First-principles data

KNaTl2Si2 [P4mm] / PET-OMat-S (machine-learned potential) / shear modulus (Hill average): 7.65 GPa / Young's modulus (Hill average): 20.70 GPa / elastic constant C11: 37.15 GPa / elastic constant C12: 25.73 GPa / elastic constant C13: 15.38 GPa / elastic constant C33: 28.97 GPa
Ag2CdPbTe4 [I-42m] / GGA-PBEsol / volume: 34 Å³ per atom
TiPtAl2 [Fm-3m] / r2SCAN meta-GGA / net moment: 0.6 μB per atom
CsKAgSb [P21/m] / MACE-MPA-0 (machine-learned potential) / volume: 39 Å³ per atom
MnRuAuAl [F-43m] / r2SCAN meta-GGA / density of states within about 0.2 eV of the Fermi level: 0.363 states/eV per atom / mean Fermi velocity: 5.401 10⁵ m/s / spin polarisation near the Fermi level: 28.62 % / largest spin moment on one atom: 3.994 μB
WZn2Ga [P4/mmm] / r2SCAN meta-GGA / energy of formation: 0.2 eV per atom
Ca2ZnO3 [Immm] / EV93 / computed band gap: 3.2 eV
La2Cu [Pnnm] / GGA-PBEsol / energy of formation: 0.1 eV per atom